DFT results

An O atom (bonded to Mo, and to La of the surface) of intact adsorbed MoO2Cl2 on hydroxyl-terminated hexagonal La2O3(0001) with a surface OH density of 10.0 nm⁻² (at a coverage of 0.83/nm²) was studied in r2SCAN ΔSCF on r2SCAN+rVV10 geometries (remark: its lab check passed, but had no case like this; one of several forms of this termination; the surface is metastable, as it has a lower form; partly dissociated, with a bond stretched by over 18%; the substrate's O line converged slowly; a bond of the surface opens), where its O 1s XPS shift due to initial-state effects, measured from the substrate's own peak equals 2.05 eV.

Ag interstitial in a-Zn2SiO4 (average of the lowest-energy sites of the cells) was studied in HSE06 on r2SCAN geometries (remark: not checked against measurements; a learned potential made the glass; a charge between them is left out, as it didn't stay on the guest), where its (+1/-1) thermodynamic transition level above the valence band edge equals 3.67 eV.

Nb on Mg's site in MgO in Fm-3m (net spin 2 μB at charge +1 and 3 μB at charge 0) was studied in r2SCAN meta-GGA (remark: the carrier changes its orbital on the way; such barriers missed their lab check, and real ones can be far lower), where its classical thermal barrier for electron capture from the 1D configuration-coordinate model, starting charge state +1 equals 0.07 eV, its activation barrier for capture of an electron at charge +1, Marcus model equals 0.08 eV and its ΔEb for h⁺ capture (Marcus), initial charge state 0 equals 1.46 eV.

Sr,Nb-codoped polar orthorhombic ZrO2 (Pca2₁) with 6.25% Sr and 12.5% Nb on the cation sites (stress-free, single Zr26Nb4Sr2O64 special quasirandom structure, collective polarization reversal through the Pbcm intermediate with oxygen crossing the cation planes) was studied in r2SCAN meta-GGA (remark: not checked against measurements), where its transition-state energy for polarization switching, relative to the initial polar state equals 126.7 meV per formula unit, its E_reversed − E_initial (dopants fixed in place) equals 2.9 meV per formula unit and its ferroelectric polarization Ps along c, half of the total reversal 2P_s equals 74.6 μC/cm².

Within HSE06 hybrid DFT, substitutional S on the O site next to an O vacancy in monoclinic HfO2 in P2_1/c (global-minimum configuration found for each charge state) (remark: not checked against measurements) is found to have a lowest principal elastic dipole moment at charge 0 (positive sign: defect expands the lattice) of -5.1 eV, an intermediate principal elastic dipole component, charge 0 (sign convention: positive = expansive) of 3.9 eV and a largest eigenvalue of the defect force-dipole tensor at charge 0 (positive when the defect expands the lattice) of 20.7 eV.

Within r2SCAN+rVV10, antipolar orthorhombic (Pbca) Hf0.5Zr0.5O2 with Al on 12.5% of the cation sites and Mo on 6.25% of the cation sites (stress-free, one quasi-random Hf13Zr13Al4Mo2O64 cell) is found to have a mean Al charge state from Bader partitioning, positive for electron loss of 2.59 e, a mean Hf charge state from Bader partitioning, positive for electron loss of 2.73 e, a mean Zr charge state from Bader partitioning, positive for electron loss of 2.68 e, a mean Mo charge state from Bader partitioning, positive for electron loss of 2.84 e and a mean O charge state from Bader partitioning, positive for electron loss of -1.35 e.

interstitial O near the interfaces of Hf0.5Zr0.5O2 on an interfacial SiO2 layer on Si(001) (interface 1 (upper (001) face of Si, against SiO2), 0.6 Å deep in Si, 2 bonded Si neighbours when charged 0, 2 when charged -2) was studied in HSE06 hybrid DFT (remark: one site in one model; one charge is only metastable; its rebonding leaves an atom further out short of a bond; the defect moves or rebonds away from this site; not converged with the cell's size; its depth differs with its charge; this method missed its lab check; includes rebonding), where its total mass-weighted displacement, 0/-1 equals 29.8 amu^½ Å.

Within HSE06-D3(BJ)//r2SCAN+rVV10, the reaction O-H* + P(NMe2)3 → O-P(NMe2)2* + HNMe2 (first ligand exchange) on hydroxylated α-Al2O3(0001), with 15.3 bridging OH per nm² (1.37 nm² cell) is found to have a computed initial band gap Eg of the thin slab with its surface states of 5.65 eV, a vacuum-referenced highest occupied level of the unreacted slab of -6.32 eV, an energy of the slab's lowest unoccupied state relative to the vacuum level before reaction of -0.67 eV, a computed HOMO–LUMO gap of the thin slab at the TS (including surface states) of 3.78 eV, a computed thin-slab band gap including surface states after the reaction and removal of any gaseous product of 4.62 eV and an ε_HOMO of the product slab relative to the vacuum level after removal of any volatile product of -5.41 eV.

Substitutional Si on the Ga site next to an interstitial H atom in GaN (spin magnetic moments of 1 and 0 μB in charge states +1 and 0, respectively) was studied in HSE06 hybrid DFT (remark: one charge is never the lowest (negative U); the pair isn't bound at some charges), where its (+1/0) thermodynamic transition level above the valence band edge equals 1.31 eV and its (+1/0) thermodynamic transition level below the conduction band edge equals 1.90 eV.

Within HSE06 hybrid DFT, P replacing one Si atom near the interface of the HfSiO4/Si(001) stack after H addition (d = 3.2 Å into Si, interface 1: upper Si(001)/HfSiO4) (remark: one site in one model; one charge is only metastable; its depth differs with its charge; this method missed its lab check) is found to have a +2/+1 trap level above the silicon valence band edge of 1.14 eV.

The reaction O-H* + O-B(OH)2* → (O)2B(OH)* + H2O (condensation; following O-H* + BCl3 → O-BCl2* + HCl and then O-BCl2* + H2O → O-BCl(OH)* + HCl and then O-BCl(OH)* + H2O → O-B(OH)2* + HCl; the grafted B is bonded to one O of the surface) on OH-terminated amorphous SiO2 (4.1 OH/nm²) (in-plane supercell area 1.45 nm²) was studied in r2SCAN+rVV10 (remark: one patch of a glass that a learned potential made), where its zero-point energy correction to the activation energy equals -0.10 eV and its zero-point vibrational energy (ZPVE) correction to the reaction energy for forming the separated products equals -0.10 eV.

An O atom (bonded to 2 Ga and 1 Zn; 2.56 Å from the defect) at an O vacancy with one H 2.8 Å away (charge -1; as H on metal; the missing O was bonded to 2 Ga and 1 Zn; the metals nearest to the vacant site are Ga at 1.5 Å, Ga at 1.5 Å, Zn at 2.6 Å, Ga at 3.5 Å and Zn at 3.5 Å) in amorphous Ga-Zn-O with Ga:Zn = 2:1 was studied in r2SCAN meta-GGA (remark: not checked against measurements; a learned potential made the glass; metals trap two of the electrons; without the cell's charged background, about 0.2 eV higher per unit of positive charge; with the core hole its sign may differ), where its O 1s BE shift (initial state only) vs. mean O BE of the defect-free film equals -0.14 eV and its O 1s binding energy shift in the initial-state approximation, relative to the same atom without the defect equals -0.58 eV.